Computed values

GGA-PBEsol gives Cd substituting for Ga in Sc4Ru2GaSn (space group R-3m) (1 in 4) a ΔE_sub of 0.86 eV.
HSEsol predicts that a (010)-oriented surface of KNO2 (space group P21/c) (slab thickness = 14.3 Å) has an ionisation energy of 6.21 eV.